{"compound": "TiHf₅Te₆", "space_group": "P6̄2m", "method": "r2SCAN-L", "remark": "doubtful: it includes the strain energy of another functional's geometry", "ΔE_mix vs. P6̄m2 TiTe and P6̄m2 HfTe [meV per atom]": 3.307}